Calculated properties

MgTaN2 (P63/mmc) by DFT (r2SCAN) => mass per unit volume 9.14 g cm⁻³, energy of cohesion 5.95 eV atom⁻¹
Ru2Pt3Au2 (Pnma, orthorhombic) by DFT (r2SCAN) => mass per unit volume 18.20 g cm⁻³, formation energy ΔE_cp relative to the most competing phases 53 meV/atom, energy of cohesion 5.18 eV atom⁻¹, DOS(E_F) 0.83 per eV per atom
Ac2ThV2N6 (I4/mmm, tetragonal) by DFT (r2SCAN) => mass per unit volume 9.24 g cm⁻³, energy of cohesion 6.18 eV atom⁻¹, DOS(E_F) 0.386 per eV per atom
Ca3Bi2Sc3S4 (P-3m1) by DFT (r2SCAN) => mass per unit volume 4.75 g cm⁻³, formation energy ΔE_cp relative to the most competing phases 58 meV/atom, energy of cohesion 4.70 eV atom⁻¹, DOS(E_F) 0.26 per eV per atom